Compound, Symmetry, System, Theory, Remark, Result
2×1-reconstructed (100) face of silicon with one hydrogen atom chemisorbed on every dimer atom, -, "band of the Si-H stretch of SiH bonded to three Si (the highest in wavenumber of 3 such; one mode per cell) at the reacting site after the step Si-H* + Ir(acac)3 → Si-Ir(acac)2* + Hacac, cell covering 1.2 square nanometres", GGA-PBEsol, the product may have lower forms, harm. freq. 2157 cm^-1
Ti₂N, P4₂/mnm, "Sᵢ defect, S kicks out one N and occupies its site, H₂S and H₂ partial pressures of 1 bar each, neglecting compound formation", PBEsol on rescaled r2SCAN geometries, "not checked against measurements; the lowest interstitial has a host atom off its site, which may take a high barrier to reach; in the undisturbed crystal it would dissolve less, bind to vacancies more strongly and perhaps move faster; beyond the dilute limit, so only a formal value", log10 of the sulfur solubility (atoms per host atom) at 100 °C -1.7
dissociative electron attachment to gas-phase Ni(CO)(PF₃) producing Ni(CO)⁻ and PF₃, -, -, CCSD(T)//ωB97X-D3(BJ), not checked against measurements; some of this molecule's thresholds have a large triples correction, minimum energy thermochemically required for the reaction at 0 K 0.93 eV
"SiMe3(NHSiMe3) adsorbed on hydroxylated wurtzite ZnO(0001), with 5.6 bridging OH per nm²", -, "adsorbed without dissociation, 0.92/nm²", rev-vdW-DF2//r2SCAN+rVV10, not checked against measurements; the slab has an unscreened polarization field; a bond of the surface opens, "adsorption energy, defined as E(adsorbate/surface) − E(surface) − E(free adsorbate) -0.83 eV"
[V(C₄H₄O₆)(H₂O)₄]⁺ dissolved in water, -, "octahedral, triplet, ligand bound by 1 alcohol O and 1 carboxyl O, protonated at alcohol O and carboxyl O; ligand, in any protonation state: L-tartrate", ωB97M-V/SMD//B3LYP-D4 with 12 explicit outer waters, -, total intrinsic atomic orbital (IAO) charge on the outer waters 0.38 e
interstitial H near the interface of SiO2 on GaN(1-100), -, "5.3 Å into the GaN from interface 1, bonded to 1 N at charge +1, bonded to 3 Ga at charge -1", r²SCAN, one site in one model; one charge is only metastable; its depth differs with its charge; the same calculation in HSE06 missed its lab check, defect transition level (+1/0) above EV of GaN 2.94 eV
amorphous form of InGaZnO₄, -, "In atom (neighbours O at 2.07, 2.12, 2.12 and 2.27 Å; H at 1.80 Å; nearest metal Zn at 2.99 Å; 1.8 Å from the defect) at an O vacancy holding one H (charge 0; as H on metal; the missing O was bonded to 3 In; nearest metals In at 2.0 Å, In at 2.2 Å, In at 2.3 Å, Zn at 3.1 Å and In at 3.1 Å)", HSE06 on r2SCAN geometries, not checked against measurements; a learned potential made the glass; the structure isn't a minimum in HSE06; it may ionize in a larger cell; this method's Ga and In couplings were 30 to 70% too small in two measured radicals; the isotropic part lacks core polarization; this form is never the stable one in HSE06, isotropic ¹¹⁵In HFCC -106 MHz; ¹¹⁵In hyperfine interaction along the principal axis of weakest coupling -95.0 MHz; middle eigenvalue of the In-115 hyperfine matrix (ordered by magnitude) -109 MHz; principal value of A(¹¹⁵In) with the largest magnitude -112 MHz
hydroxylated m-HfO₂(-111) surface with 2.3 nm⁻² terminal and 2.3 nm⁻² bridging OH, -, "reaction O-TaCl4* + H2O → O-TaCl3(OH)* + HCl (co-reactant's ligand exchange; following O-H* + TaCl5 → O-TaCl4* + HCl; the grafted Ta is bonded to two O of the surface), calculated in a cell of 1.31 square nanometers", r2SCAN+rVV10, not checked against measurements; the reference surface relaxed to a lower form; the surface rearranged as it relaxed, E_rxn (non-interacting reactants to non-interacting products) 0.11 eV; reaction energy from separated reactants to separated products at the most favorable site found -0.27 eV
H/GaN(0001), -, "reaction GeH4(g) + H* → GeH3* + H2(g) (exchange with a surface group; the molecule's H atom bonds to the surface group's H atom, and the rest of the molecule stays on the surface) at a surface Ga atom, 0.75 ML H coverage, 1.05 nm² surface cell", r2SCAN+rVV10, not checked against measurements, reaction energy excluding product desorption (separated reactants to adsorbed products) -0.39 eV; product desorption energy -0.04 eV
O on C's site with added H near the interface of nitrided SiO2 on the polar faces of 4H-SiC, -, "0.9 Å into 4H-SiC from interface 1, Si face (0001) of 4H-SiC against nitrided SiO₂", HISS, one site in one model; a metastable level in HSE06; the same calculation in HSE06 missed its lab check, thermodynamic charge-state transition energy (+3/+2) measured from the valence band top of 4H-SiC 1.15 eV; thermodynamic charge-state transition energy (+2/+1) measured from the valence band top of 4H-SiC 0.83 eV; thermodynamic charge-state transition energy (+1/0) measured from the valence band top of 4H-SiC 3.11 eV; thermodynamic charge-state transition energy (0/-1) measured from the valence band top of 4H-SiC 3.17 eV
amorphous phase of In-Ga-Zn-O with 3:2:1 cation stoichiometry, -, "O atom (neighbours Ga at 1.83 Å (which has 4 O), Zn at 1.92 Å (4 O), In at 2.12 Å (5 O); 2.49 Å from the defect) at an O vacancy with one H 2.4 Å away (charge -1; as H on metal; the missing O was bonded to 1 In, 1 Ga and 2 Zn; the metals nearest to the vacant site are In at 1.7 Å, In at 1.9 Å, Ga at 2.5 Å, In at 2.5 Å and In at 3.4 Å)", LAK on r2SCAN geometries, "such values missed their lab check; a learned potential made the glass; it may ionize in a larger cell; metals trap two of the electrons, and in HSE06 such forms are almost never as stable as charge +1", C_Q (e²qQ/h) of ¹⁷O 3.31 MHz; electric field gradient asymmetry parameter 0.78
zinc-blende GaAs, F-43m, "As on Ga's site next to Te on As's site, charge 0, spin 1/2, about C3v symmetry, nucleus: Ga with 4 As at 2.45 to 2.46 Å, 8.11 Å from the atom with the most spin, mean of 6 alike", DD-PBE0 on HSE06 geometries, the isotropic part lacks core polarization, isotropic hf interaction constant a of ⁶⁹Ga 63.8 MHz; Ga-69 dipolar hyperfine constant A_dip (A∥ = A_iso + 2A_dip) 1.02 MHz
ordered Ga₀.₂₅Al₀.₇₅P, P-43m, "Na_Al defect, ordered alloy", DD-RSH-CAM, a charge may not be stable, (+3/+1) transition level above the valence band 0.01 eV; (+3/+1) transition level below the conduction band 2.45 eV; (+1/0) donor level above the valence band 0.48 eV; (+1/0) donor level below the conduction band 1.98 eV; (0/-1) acceptor level above the valence band 0.69 eV; (0/-1) acceptor level below the conduction band 1.77 eV
reaction Co(acac)2* → Co(CH3C(O)CHC(CH2)O)(acac)* + H* on Co/Si-terminated CoSi(100) precovered with 6.4 Cl per nm², -, "1.56 nm² cell, acac: acetylacetonate", harmonic transition-state theory on r2SCAN+rVV10//rev-vdW-DF2, "the same calculation in rev-vdW-DF2 missed its lab check on clean surfaces' barriers; the energy of spin polarization is rev-vdW-DF2's; the slab's lower magnetic state isn't used; may be too fast, as any rise to the separated fragments isn't counted; may be off by tenths of an eV, from the treatment of spin; may be bound too weakly, as this method favours another spin", base-10 logarithm of the forward reaction rate constant in s⁻¹ at 200 °C -1.4; base-10 logarithm of the forward reaction rate constant in s⁻¹ at 300 °C 0.8; base-10 logarithm of the forward reaction rate constant in s⁻¹ at 400 °C 2.4
cubic In₂O₃, -, "(Ga_In + N_O) complex, most favourable atomic arrangement for each defect charge", r²SCAN, its two charges lie on unlike sites or axes; not checked against measurements, (+1/0) donor level above the valence band 1.00 eV; ∂(ε(+1/0) − E_VBM)/∂P -11 meV/GPa; ∂(E_CBM − ε(+1/0))/∂P 45 meV/GPa
Mo3Si, Pm-3n, "In migration by the vacancy mechanism, on Mo's site, paired with a vacancy of Mo", r²SCAN, this method missed its lab check; an upper bound, Ea for diffusion at constant cv 1.91 eV
rock-salt MgO, -, "(Ga_Mg + v_O) complex, charge 0, spin 1/2, about C4v symmetry, nucleus: O with 6 Mg at 2.10 to 2.11 Å, 4.51 Å from the atom with the most spin, mean of 4 alike", HSE, -, Fermi contact hyperfine coupling a_iso of ¹⁷O -28.2 MHz; ¹⁷O dipolar hyperfine coupling T (A∥ = a_iso + 2T) -2.94 MHz; site spin magnetisation (Voronoi-cell integration) 0.023 electrons; s contribution to the site's PAW-sphere spin magnetisation 0.003 electrons; spin-up minus spin-down p occupation in the atom's PAW sphere 0.013 electrons
hydrogen loss from adsorbed SiH₃CH₃ (SiH₃CH₃* → SiH₂CH₃* + H*) on the Si/Ti-terminated C54-TiSi₂(131) slab with bulk axes a < b < c, -, -, harmonic transition-state theory on r2SCAN+rVV10//rev-vdW-DF2, the same calculation in rev-vdW-DF2 missed its lab check on barriers, base-10 logarithm of the forward reaction rate constant in s⁻¹ at 200 °C 12.4; base-10 logarithm of the forward reaction rate constant in s⁻¹ at 300 °C 12.4; base-10 logarithm of the forward reaction rate constant in s⁻¹ at 400 °C 12.5; log10 of the backward rate constant in site⁻¹ s⁻¹ at 300 °C and unit coverages 6.6; log₁₀ of the surface reaction probability per collision from the gas phase at 300 °C 0.0
hydroxylated α-Al₂O₃(0001) surface with 15.3 bridging OH groups per nm², -, "band of the bend of CH bonded to two C and Ru (mixed with the bend of OH bonded to two Al; the 5th highest in wavenumber of 5 such; 6 modes per cell) at the reacting site after the step O-H* + RuCp2 → O-Ru(C5H5)* + CpH, cell covering 1.4 square nanometres", rev-vdW-DF2, such values missed their lab check in r2SCAN+rVV10; the product may have lower forms, ω_harm (intensity-weighted mean) 796 cm^-1
Cu diffusion along the Σ7 (21-30)[0001] symmetric tilt grain boundary in hcp Ru, -, -, RPBE, the same calculation in r2SCAN missed its lab check, "Ea along [0001], with any defect formation energy included 2.09 eV; Ea along [4-510], with any defect formation energy included 3.05 eV"
HfB₂, P6/mmm, V_Hf–O complex, PBEsol on rescaled r2SCAN geometries, not checked against measurements, log10 of the vacancy concentration per host atom required to trap 50% of the O at 100 °C -27.3; log10 of the vacancy concentration per host atom required to trap 50% of the O at 400 °C -15.7; log10 of the vacancy concentration per host atom required to trap 50% of the O at 800 °C -10.4
"aqueous conversion of [Mn(C2H7O7P2)(H2O)4]⁺ (octahedral, sextet, ligand bound by 2 phosphoryl O, protonated at alcohol O and phosphoryl O ×3) to [Mn(C2H7O7P2)(H2O)5]⁺ (octahedral, sextet, ligand bound by 1 phosphoryl O, protonated at alcohol O and phosphoryl O ×3)", -, "balanced by liquid water; ligand, in any protonation state: 1-hydroxyethane-1,1-diphosphonate", ωB97M-V/SMD//B3LYP-D4 with 12 explicit outer waters and a learned potential's vibrations, not checked against measurements; unsure by about 10 kJ/mol; a species often fell apart among outer waters, standard free energy change ΔG° at 25 °C 2.0 kJ mol⁻¹
gaseous GeCl3(hfac), -, name: trichloro(hexafluoroacetylacetonato)germane, G0W0@ωB97X-D3(BJ)//ωB97X-D3(BJ), -, "vertical ionization energy from occupied level 19 (counted from the HOMO, degenerate levels as one) 17.3 eV; vertical ionization energy from occupied level 20 (counted from the HOMO, degenerate levels as one) 17.4 eV; vertical ionization energy from occupied level 21 (counted from the HOMO, degenerate levels as one) 18.1 eV; vertical ionization energy from occupied level 22 (counted from the HOMO, degenerate levels as one) 18.9 eV"
α-quartz SiO₂, P3₂21, "Kᵢ defect, charge 0, spin 1/2, about C1 symmetry, nucleus: K with 7 O at 2.40 to 2.76 Å, part of the defect, 2.93 Å from the atom with the most spin", HSE, this charge is never the stable one; the isotropic part lacks core polarization, isotropic ³⁹K hyperfine coupling a 2.60 MHz; b for ³⁹K (A∥ = a + 2b) 0.11 MHz